Calculated properties

interstitial C at an asymmetric Σ33 GB in bcc Mo, 33.6° (-2 -13 5)/(-3 -3 2), position 16 in the MLIP stability order of 76 sites (most stable = 1), coverage of 0.72 solute atoms per nm² by RPBE (remark: not checked against measurements) => solute energy relative to that at its most favourable site in bulk Mo (negative values indicate a segregation tendency) -1.64 eV